Simulation summary

GW (G₀W₀@r2SCAN) run on H2La2STe [P-3m1], +3% uniaxial strain along [1-100], other dimensions held finished: calculated Eg^dir = 2.935 eV
HSE06 run on AlNb2Ru4Ti [R-3m], R-3m order with 50% unlike pairs finished: calculated VBM–CBM gap = 0.00 eV
r2SCAN run on Ti2Cu6B [Fm-3m], on the lattice of Ti2Ir6B finished: density of states within about 0.2 eV of the Fermi energy = 0.775 states/eV per atom, spin polarisation of the electronic states near the Fermi level = 27.32 %, maximum local spin moment = 1.169 Bohr magnetons
PBE+U run on O9SrTi2V2 [P1] finished: net spin moment = 0.14 μB per atom
PBEsol run on calcite-type aluminium orthoborate finished: harmonic average of the effective mass of holes over crystal directions = 1.253 m_0
GW (G₀W₀@HSE06) run on bismite (bismuth trioxide), +1% uniaxial strain along [100] finished: calculated VBM–CBM gap = 3.43 eV [measured: unstrained Bi2O3 (α, monoclinic, P21/c): band gap = 2.8 eV]
r2SCAN run on cubic Laves phase Fe2Zr, -1.5% biaxial strain in the (001) plane finished: density of states within about 0.2 eV of the Fermi energy = 0.535 states/eV per atom, spin polarisation of the electronic states near the Fermi level = -2.52 %, maximum local spin moment = 2.207 Bohr magnetons [measured: unstrained Fe2Zr (MgCu2 type, Fd-3m): ordered moment = 1.56 μB (for Fe)]
r2SCAN+D3(BJ) run on C12H12Br4CuN2 [P-1], +1.6% biaxial strain in the (100) plane (remark: doubtful: a missing or small moment may come from starting with too little spin, or none) finished: calculated VBM–CBM gap = 0.00 eV